Computed values

Sr3PbH2 (space group Cmcm) by HSE -> volume per atom 27.6 Å^3/atom
Sn$_4$Pd$_5$Ag$_3$Zr$_4$ (space group P$\bar{4}$3m) by PET-OMat-S (machine-learned potential) -> formation energy per atom -0.49 eV atom⁻¹